Calculated properties

YZr5O12 (P1, No. 1)
functional: HSE
theoretical VBM–CBM gap: 2.20 eV

K2Cu3As4O12 (C2/m)
functional: r²SCAN+U
theoretical VBM–CBM gap: 2.10 eV

C11H21O2P (P-1, No. 2)
functional: HSE
theoretical VBM–CBM gap: 5.32 eV

SrGe2O5 (C2/c, No. 15)
functional: HSE
theoretical VBM–CBM gap: 4.35 eV

Ca2PtSb2 (C2/m, No. 12)
functional: HSE
theoretical VBM–CBM gap: 0.00 eV

C26H20MnN10O4S2 (P-1, No. 2)
functional: HSE
theoretical VBM–CBM gap: 2.08 eV

TlMn(SeO4)2 (C2/m, No. 12)
functional: HSE
theoretical VBM–CBM gap: 2.65 eV

SrAg3As2 (C2/m, No. 12)
functional: r²SCAN
theoretical VBM–CBM gap: 0.00 eV

Na3NiPd2O6 (C2/m)
functional: HSE
theoretical VBM–CBM gap: 0.70 eV

C16H16BrNO4 (Cc, No. 9)
functional: HSE
theoretical VBM–CBM gap: 3.91 eV

NaBa2LaS4 (P2/m)
functional: HSE
theoretical VBM–CBM gap: 2.43 eV

α-hexaboron monoxide
functional: HSE
theoretical VBM–CBM gap: 2.80 eV